Computed values

We ran r2SCAN meta-GGA on Sm3Au3Sb4 in I-43d, no. 220 (remark: 4f moments left out) and found that its net spin moment is 0.00 μB per atom.
When Ni3Au6In17Ga in P31m, no. 157 is calculated with r2SCAN meta-GGA, the net spin moment is 0.00 μB per atom.
We ran r2SCAN meta-GGA on NaV8S10 in Pm, no. 6 (remark: the magnetic order is undecided) and found that its net spin moment is 0.05 μB per atom.
When Li3Ti7Ir7Cu3Ga3Sb4 in R3 is calculated with r2SCAN meta-GGA, the net spin moment is 0.00 μB per atom.
We ran r2SCAN meta-GGA on CaSmHf3N5 in P6_3mc, no. 186 (remark: 4f moments left out) and found that its net spin moment is 0.00 μB per atom.
We ran r²SCAN+rVV10 on BaCaCuH5 in Ama2, no. 40 and found that its net spin moment is 0.00 μB per atom.
When Tl2WO4 in Pnma, no. 62 is calculated with r2SCAN meta-GGA, the net spin moment is 0.00 μB per atom.
We ran r2SCAN meta-GGA on MnIrB in Cmcm, no. 63 (remark: the magnetic order is undecided) and found that its net spin moment is 1.07 μB per atom.
When RhIrPt in Cmcm, no. 63 is calculated with r2SCAN meta-GGA, the net spin moment is 0.00 μB per atom.
When LiFeSb2O7 in Pnna, no. 52 is calculated with r²SCAN+U, the net spin moment is 0.00 μB per atom.
We ran r²SCAN+rVV10 on YAg5Te4 in P-1, no. 2 and found that its net spin moment is 0.00 μB per atom.
We ran r2SCAN meta-GGA on Y2Bi12SnRuO24 in R-3 and found that its net spin moment is 0.00 μB per atom.